First-principles data

crystal & case & method & remark & result \\
\hline
CH$_{3}$CCHC(CH$_{2}$)O surface species on ScSi(010) with Sc and Si in the topmost layer (axis lengths c < a < b) & - & RPBE//rev-vdW-DF2 & the same calculation in rev-vdW-DF2 missed its lab check & E$_{f}$ [CH$_{4}$(g)/H$_{2}$O(g)/H$_{2}$(g) reference] 5.48 eV \\
CH3O adsorbed on Si-terminated PtSi(011) (axes b < a < c) & - & optB88-vdW//rev-vdW-DF2 & the same calculation in rev-vdW-DF2 missed its lab check & E$_{f}$ [CH$_{4}$(g)/H$_{2}$O(g)/H$_{2}$(g) reference] -0.56 eV \\
adsorbed RuCl on Al-terminated RuAl(100) carrying 5.6 pre-adsorbed I per nm² & lateral cell area: 1.07 nm² & r2SCAN+rVV10//rev-vdW-DF2 & the same calculation in rev-vdW-DF2 missed its lab check on clean surfaces & formation energy relative to Ru(s), HCl(g) and H$_{2}$(g) 0.23 eV; adsorption energy difference from the bare surface (positive if weaker) 0.47 eV \\
one added water molecule (whole or as two hydroxyls) in amorphous In-Ga-Zn oxide (In:Ga:Zn = 10:1:1) & at a site beside a void where it rests at charge 0 as two hydroxyls, with O bonded to In at 2.26 Å, In at 2.32 Å, In at 2.33 Å, and O bonded to In at 2.15 Å, In at 2.18 Å, Fermi level at the conduction band minimum, against water vapour & HISS & a learned potential made the glass; not checked against measurements, and a related check on crystals missed; without dispersion; one site in one model & defect formation energy, q = 0 -1.40 eV \\